Compound & Symmetry & Case & Theory & Remark & Result \\
\hline
amorphous 2:3:1 indium-gallium-zinc oxide & - & O atom (bonded to 2 In and 1 Ga; 2.99 Å from the defect) at an O vacancy (charge +2; the missing O was bonded to 1 In, 1 Ga and 1 Zn; nearest metals Zn at 1.7 Å, Ga at 1.9 Å, In at 2.3 Å, Ga at 3.5 Å and Ga at 3.8 Å) & r2SCAN & not checked against measurements; a learned potential made the glass; without the cell's charged background, about 0.2 eV higher per unit of positive charge; with the core hole its sign may differ & O 1s BE shift (initial state only) vs. mean O BE of the defect-free film 0.19 eV; change in the atom's initial-state O 1s binding energy on introducing the defect 0.20 eV \\
sapphire (aluminium oxide) & - & iridium substitutional on aluminum (Ir_{Al}), charge +3, spin 3/2, about C3 symmetry, nucleus: O with 1 Ir at 1.87 Å and 3 Al at 1.93 to 2.12 Å, 1.87 Å from the atom with the most spin, mean of 3 alike & HSE06 & - & smallest-magnitude principal value of the ¹⁷O hyperfine tensor 8.59 MHz; intermediate-magnitude principal value of the ¹⁷O hyperfine tensor -8.65 MHz; ¹⁷O principal hyperfine coupling constant (largest in magnitude) -25.3 MHz; core contribution to the ¹⁷O Fermi contact term 13.6 MHz \\
rutile SnO2 & P42/mnm & Cr on Sn's site, charge +1, spin 1/2, about D2h symmetry, nucleus: Cr with 6 O at 1.89 to 1.90 Å, part of the defect and with the most spin & DD-PBE0 on HSE06 geometries & not checked against measurements; the ground state is unsure & ⁵³Cr quadrupole coupling constant -33.2 MHz \\
dissociation of adsorbed WCl into adsorbed W and Cl on the Si-terminated (112) surface of tetragonal WSi2 at an initial oxygen coverage of 14.5 atoms/nm² & - & 1.24 nm² cell & optB88-vdW//rev-vdW-DF2 & the same calculation in rev-vdW-DF2 missed its lab check on clean surfaces' barriers; the surface itself rearranges; the layer rearranges into a higher form than its reference, and a lower one may exist; an adsorbed state may be short-lived; the layer has a lower arrangement that the search missed; the barrier may be too high, as the path starts above the reactants' lowest state; may include a further rebuilding of the surface; no saddle, and the path may rise further & maximum energy along the proposed path relative to the separately adsorbed products 1.99 eV \\